First-principles data

Compound; Symmetry; System; Theory; a [Å]; Unit cell dimension c [Å]; Doped-site bond distance d_avg, averaged over the 10 nearest neighbours [Å]; ΔV_atom/V_atom [%]
beta-MoB₂; R-3m; magnesium on the molybdenum site (Mg_Mo), 1 in 8; DFT (r2SCAN); 3.014; 21.00; 2.373; 0.621